Simulation summary

Task: estimate the PBEsol result for Ti₄Ta₃VMn₂ (Amm2, no. 38).
Answer: calculated energy band gap 0.0 eV

Q: What does HSE06 give for Mg₂PdH₄ (I4/mmm, no. 139)?
A: The calculated energy band gap is 0.0 eV.

Task: estimate the HSE06+D3(BJ) result for 2H-WSe2 (P63/mmc) (-3% uniaxial strain along [0001], other dimensions held).
Answer: calculated energy band gap 1.3 eV
Experimentally, unstrained WSe2 (P63/mmc) has a band gap of 1.16 eV (single crystal, indirect, photocurrent spectroscopy).

Q: What does GW (G0W0@r2SCAN) give for Sr₂ZnO₃ (Immm, no. 71)?
A: The calculated energy band gap is 3.9 eV.

Q: What does r2SCAN give for SrCuYS₃ (Cmcm, no. 63) (fixed SrCuBiS₃ cell)?
A: The calculated energy band gap is 1.6 eV.

Q: What does HSEsol give for RuSi₂Al₆ (P-62m, no. 189)?
A: The calculated energy band gap is 0.0 eV.

Q: What does TM give for Lu₂IrNi₃ (R-3m, no. 166) (fixed Sc₂IrNi₃ cell)?
A: The calculated energy band gap is 0.0 eV.

Task: estimate the r2SCAN result for Cs₂ZnH₄ (I4/mmm, no. 139).
Answer: calculated energy band gap 2.0 eV

Q: What does GW (G0W0@HSE06) give for In4Ga2P3As3 (P3m1) (at 4 GPa)?
A: The calculated energy band gap is 1.3 eV.

Task: estimate the HISS result for Ba₂MgF₆ (I4/mmm, no. 139).
Answer: calculated energy band gap 10.0 eV

Task: estimate the WC result for beryllium telluride (F-43m, no. 216) (sheared by +2.25% between the [110] and [001] axes) (remark: doubtful: the pseudopotential, basis or grid may have caused an error).
Answer: calculated energy band gap 2.8 eV
In the lab, unstrained BeTe (zinc blende, F-43m) shows a band gap of 2.8 eV (300 K, indirect, optical reflection).

Task: estimate the HSE06 result for TaW₂CN₂ (Cm, no. 8).
Answer: calculated energy band gap 0.0 eV

Task: estimate the HISS result for Rb₂PBr₅ (I4mm, no. 107).
Answer: calculated energy band gap 3.5 eV

Task: estimate the B3LYP result for Sn₂PtSSe₅ (P3m1, no. 156).
Answer: calculated energy band gap 1.1 eV

Q: What does optB88-vdW give for MgTi₅ (P-6m2, no. 187) (under 10 GPa pressure)?
A: The calculated energy band gap is 0.0 eV.

Task: estimate the PBEsol result for FeIr₇ (Fm-3m, no. 225) (under 15 GPa pressure) (remark: not the ground state).
Answer: calculated energy band gap 0.0 eV